Calculated properties

Q: What does r2SCAN give for PaRuSn (No. 216)?
A: The spin polarisation of the current, negative for the minority spin is -37 %, the lowest plasma frequency of any direction is 2.97 eV, the highest plasma frequency of any direction is 2.97 eV, the resistivity times mean free path is 12.9 10⁻¹⁶ Ω m², the resistivity times mean free path, along the best axis is 12.9 10⁻¹⁶ Ω m² and the resistivity times mean free path, along the worst axis is 12.9 10⁻¹⁶ Ω m².

Q: What does r2SCAN give for PaPtCd (No. 189)?
A: The spin polarisation of the current, negative for the minority spin is 0.0 %, the lowest plasma frequency of any direction is 1.56 eV, the highest plasma frequency of any direction is 3.31 eV, the resistivity times mean free path is 25.6 10⁻¹⁶ Ω m², the resistivity times mean free path, along the best axis is 11.9 10⁻¹⁶ Ω m² and the resistivity times mean free path, along the worst axis is 60.1 10⁻¹⁶ Ω m².

Q: What does r2SCAN give for Ni2Po2Cl (No. 166)?
A: The spin polarisation of the current, negative for the minority spin is 0.0 %.

Task: estimate the r2SCAN result for Mg3Co2Ge3 (No. 63).
Answer: spin polarisation of the current, negative for the minority spin 0.0 %, lowest plasma frequency of any direction 2.46 eV, highest plasma frequency of any direction 4.57 eV, resistivity times mean free path 18.8 10⁻¹⁶ Ω m², resistivity times mean free path, along the best axis 10.7 10⁻¹⁶ Ω m² and resistivity times mean free path, along the worst axis 31.8 10⁻¹⁶ Ω m²